Simulation summary

formula  space group  system  method  remark  harmonic mean of the directional hole effective masses [m₀]
MoWTe$_{4}$  P-6m2  -  rVV10  doubtful  1.380
Si$_{3}$GeN$_{4}$SeO  P1  -  DFT-PBEsol  doubtful  1.548
ScTlMo$_{2}$O$_{8}$  P-3m1  +2.4% axial strain along [0001] at fixed cross-section  DFT (LDA)  doubtful  2.700
SrBaF4  P4/mmm  -  DFT-PBEsol  doubtful  3.146